Formula & Symmetry & System & Method & Remark & Result \\
\hline
C15 Co2Nb & Fd-3m, no. 227 & Ga atom occupying a Co lattice site, 1 out of 16 & DFT-r2SCAN & - & lattice constant a 6.703 angstrom; doped-site bond distance d_avg, averaged over the 6 nearest neighbours 2.395 angstrom; ΔV_atom/V_atom 1.297 % \\
potassium manganese chloride(010) slab & P2_1/m, no. 11 & 7.8 Å thin film & DFT-PBEsol & not the ground state & surface energy σ 0.12 J/m2 \\
InKO2(11-20) slab & P6_3/mmc, no. 194 & 5.0 Å thin film & DFT-HSE06 & - & E_vac − E_CBM 1.98 eV \\
dimolybdenum carbide & Pnnm, no. 58 & neutral O interstitial, 24-atom simulation cell & DFT-PBEsol & doubtful: the average over energy may be far from the value at the Fermi level itself, and can even change the other way & electronic density of states near the Fermi level (within about 0.4 eV) 0.536 states/eV per atom \\
rubidium calcium chloride(100) slab & P4/mbm, no. 127 & 7.4 Å thin film & HSE12 & - & ionization potential (IP) 8.15 eV \\
Au8In3 & C2/m, no. 12 & Ag atom occupying an In lattice site (next to 11 Au and 1 In), 1 out of 9 & DFT-HSE06 & - & electronic density of states near the Fermi level (within about 0.4 eV) 0.234 states/eV per atom \\
CdMnPdTi & Pmmm, no. 47 & - & DFT-PBEsol & doubtful & electronic density of states near the Fermi level (within about 0.4 eV) 0.832 states/eV per atom; spin polarization near EF -43.34 %; largest local magnetic moment (spin contribution) 2.430 μB \\
MoRuCoAl9 & P1 & neutral Mo-on-Al antisite (site 3 of 5), 36-atom cell, from the pure elements & DFT-HSE06 & doubtful: it includes the strain energy of another functional's geometry & formation energy E_f 0.85 eV \\
Mg2Pd9Ti & P4/mmm, no. 123 & neutral Pd on the Mg site, 48-atom simulation cell & DFT-PBEsol & - & electronic density of states near the Fermi level (within about 0.4 eV) 0.844 states/eV per atom \\
Y6MoO12 & R-3 & P substituting for O (next to 4 Y), 1 in 36 & DFT-r2SCAN & doubtful: a label or description may not fit the structure that was computed & doped-site bond distance d_avg, averaged over the 4 nearest neighbours 2.377 angstrom \\
AsBaGe & - & thin film exposing the (11-20) face, ~9 Å thick, outermost As replaced by Al & DFT-PBEsol & - & WF 3.36 eV \\
Cr2NbSe6 & - & neutral Nb on the Cr site in a sheet, 27-atom simulation cell & DFT-PBEsol & - & electronic density of states near the Fermi level (within about 0.4 eV) 0.451 states/eV per atom; spin polarization near EF 12.64 %; largest local magnetic moment (spin contribution) 2.344 μB \\
Cu2HgGeSe2Te2 & Fmm2 & neutral Ge vacancy, 32-atom cell, from the pure elements & DFT-HSE06 & doubtful: it includes the strain energy of another functional's geometry & formation energy E_f 3.05 eV \\
Ge8S3Se5 & P1 & - & DFT-HSE06 & - & theoretical widest DOS gap near the Fermi level EF 1.530 eV; theoretical ε(lowest unoccupied) − ε(highest occupied) 1.530 eV \\
Pt4Si4Ti3Zr & Pm, no. 6 & vanadium atom occupying a Ti lattice site (site 1 of 3), 1 out of 6 & DFT-PBEsol & - & electronic density of states near the Fermi level (within about 0.4 eV) 0.464 states/eV per atom; spin polarization near EF 6.38 %; total magnetization of the cell 0.640 μB; largest local magnetic moment (spin contribution) 0.697 μB \\
VMnAl2 & - & (110) film, about 12 Å thick, with In for the outermost Al & BEEF-vdW & doubtful & electronic density of states near the Fermi level (within about 0.2 eV) 0.554 states/eV per atom; spin polarization near EF -46.08 %; largest local magnetic moment (spin contribution) 2.205 μB \\